Computed values

Formula & Symmetry & Case & Method & Remark & Result & experiment \\
\hline
PbSe & P-3m1 & neutral Se-on-Pb antisite, 36-atom cell, Pb-rich & PET-OMat-S (machine-learned potential) & doubtful: the cell's symmetry or starting geometry may have kept it from a lower structure & defect formation energy 3.9 eV & - \\
Y2Pd5SiGe & P4mm & - & MS-PBEl & - & electronic DOS in a window of about ±0.4 eV centered on the Fermi energy 0.353 states/eV per atom & - \\
HfPtTe4 & P-3m1 & neutral Hf-on-Te antisite (next to 3 Hf), 24-atom cell, from the pure elements & MACE-MPA-0 (machine-learned potential) & doubtful: it includes the strain energy of another functional's geometry & defect formation energy 3.4 eV & - \\
UCuC2 & P4/nmm & (100) surface, 5.2 Å film & PBEsol & - & electronic DOS in a window of about ±0.2 eV centered on the Fermi energy 1.173 states/eV per atom; spin polarisation of the electronic states near the Fermi level 34.27 % & - \\
ordered In0.2Al0.8P & I-4 & (100) surface plane, 8.8 Å film & r²SCAN+D3(BJ)-ATM & - & E_vac − E_VBM 5.8 eV & - \\
KNaMg2P2 & P4mm & neutral point defect V_P (site 2 of 2), 24-atom cell & HLE17 & doubtful & total magnetization of the cell 1 μB & - \\
HfZrSSe3 & Cm & sheet, 3 layers & r²SCAN+D3(BJ) & - & mean nearest-neighbour distance 2.608 Å; z_max − z_min of the atomic positions 15.47 Å; avg. interlayer spacing 6.147 Å & - \\
beta-Al2TiO5 & Cmcm & point defect Cr_Ti, 1 in 6 & HSE06 & - & a-axis lattice constant 3.581 Å; cell length b 9.331 Å; c-axis lattice parameter 9.621 Å; average of the 6 shortest interatomic distances from the doping site 1.925 Å; relative change in volume per atom -0.547 % & - \\
CoCrFeO4 & Imma & neutral point defect O_i, 28-atom cell & HISS & not the ground state & total magnetization of the cell 44 μB; maximum site-projected spin moment 4.105 μB & - \\
Mg2Cd3S3Te2 & Cm & point defect Sb_S (site 2 of 3), 1 in 9 & TM & - & calculated largest gap near E_F 0.743 eV; calculated electronic gap between occupied and empty levels 0.000 eV & - \\
Gd3InO6 & Cmc21 & neutral point defect Gd_i, 40-atom cell & DD-PBE0 & - & calculated largest gap near E_F 1.657 eV; calculated electronic gap between occupied and empty levels 0.758 eV; total magnetization of the cell 90 μB; maximum site-projected spin moment 6.915 μB & - \\
SrO & P42/mnm & - & G0W0+BSE & - & refractive index at 589 nm including excitonic effects 1.845 & SrO (rock-salt, Fm-3m): refractive index = 1.87 (at 589 nm) \\
CaYIr2Ga & C2 & neutral point defect Ca_Y, 35-atom cell & HSE06 & - & electronic DOS in a window of about ±0.4 eV centered on the Fermi energy 0.368 states/eV per atom & - \\
ScCu4In3O8 & P2/m & neutral point defect V_In (site 2 of 3), 32-atom cell, from the pure elements & r²SCAN+D3(BJ)-ATM & doubtful: it includes the strain energy of another functional's geometry & defect formation energy 6.6 eV & - \\
NbNi4 & Imma & (001) surface plane, 18.3 Å film & HSE12 & - & electronic DOS in a window of about ±0.2 eV centered on the Fermi energy 0.279 states/eV per atom & - \\
NiSiP2 & P3m1 & - & v2-sregTM & - & electronic DOS in a window of about ±0.4 eV centered on the Fermi energy 0.374 states/eV per atom & - \\